First-principles data

Crystal  Symmetry  Case  Theory  ²⁷Al quadrupolar coupling constant [MHz]  N↑ − N↓ in the atom's Voronoi cell [electrons]
2H-aluminum nitride  -  Ga_Al-Mg_Al pair, charge 0, spin 1/2, about Cs symmetry, nucleus: Al with 4 N at 1.87 to 1.90 Å, 1.9 Å from the atom with the most spin, mean of 2 alike  PBEsol on HSE06 geometries  4.49  0.000
alpha-alumina  R-3c  C_Al-F_O pair, charge +1, spin 1/2, about C1 symmetry, nucleus: Al with 5 O at 1.83 to 2.13 Å and 1 F at 1.85 Å, 3.17 Å from the atom with the most spin  r2SCAN on HSE06 geometries  -6.58  0.008
bixbyite indium oxide  -  Al_In-Mo_In pair, charge +2, spin 1/2, on the In site with 6 O at a mean 2.18 Å and the In site with 6 O at a mean 2.19 Å, about C1 symmetry, nucleus: Al with 5 O at 1.83 to 1.97 Å, part of the defect, 3.53 Å from the atom with the most spin  DD-PBE0 on HSE06 geometries  5.88  0.001